Calculated properties

Sn₂CdMg₂Te₅ in R3m was studied in r2SCAN meta-GGA, where its orientationally averaged effective hole mass (harmonic average) equals 0.913 m0.

Within evGW0@r²SCAN, Al₂GaInSb₄ in P-42m is found to have a calculated band-gap energy of 1.0 eV.

Within r2SCAN meta-GGA, GeVTe₃ in R-3 (at the lattice parameters of GeCrTe₃) is found to have a largest local magnetic moment (spin contribution) of 2.086 Bohr magnetons.

HfSi2C3 in P3m1 was studied in HSE06 hybrid DFT, where its calculated band-gap energy equals 1.6 eV.